Computed values

the reaction TiCl4(g) + 11/2 SiH4(g) → TiSi2(s) + 1/2 SiCl2(g) + 3 SiH3Cl(g) + 13/2 H2(g) was studied in rev-vdW-DF2 (remark: this method missed its lab check, putting depositions too far uphill), where its reaction energy from total electronic energies equals 0.35 eV, its free energy of reaction, ΔGr, at 200 °C and a partial pressure of 1 bar for each gas equals -1.67 eV, its free energy of reaction, ΔGr, at 300 °C and a partial pressure of 1 bar for each gas equals -2.05 eV and its free energy of reaction, ΔGr, at 400 °C and a partial pressure of 1 bar for each gas equals -2.45 eV.